Calculated properties

When Tl substituting for In in SrInP [P3m1] (1 in 9) is calculated with r2SCAN meta-GGA, the calculated width of the largest electronic gap close to E_F is 0.838 eV and the calculated occupied-unoccupied gap is 0.838 eV.
When a (10-11) film of AlP3 (about 10 Å thick, with Ga for the outermost Al) is calculated with DFT (PBEsol), the IP is 4.6 eV.
We ran TM on a neutral In monovacancy (VIn) in Pt6AgIn [P4/mmm, No. 123] (32 atoms per supercell) and found that its density of states within about 0.4 eV of the Fermi energy is 0.845 states/eV per atom.
When a two-dimensional crystal of ScSCl [Pmmn, No. 59] (3 monolayers) is calculated with DFT-LDA, the IP is 6.9 eV.
When the (001) facet of VPtB [Cmcm, No. 63] (t_film = 10.2 Å) is calculated with HSE06 hybrid DFT, the density of states within about 0.2 eV of the Fermi energy is 0.423 states/eV per atom.
We ran MN15-L on a substitutional I impurity at the S site (IS) (site 2 of 3) in Sb4S3SeTe2 [R3m, No. 160] (16.7% I-doped) (remark: doubtful: the moment doesn't fit the electron count, so bands are partly filled on this k-mesh) and found that its total magnetic moment per cell is 0.889 μB and its largest local spin magnetic moment μ_spin is 0.109 μB.
When Co3Ni3Cu [R3m] is calculated with EAM (force field), the bulk modulus K is 169 GPa.
We ran r2SCAN meta-GGA on the (0001) facet of Ir7Rh2 [P-31m, No. 162] (t_film = 13.2 Å) and found that its mean NN distance is 2.668 Å, its geometric slab thickness excluding atomic radii is 10.96 Å and its minimum nearest-neighbour distance is 2.646 Å.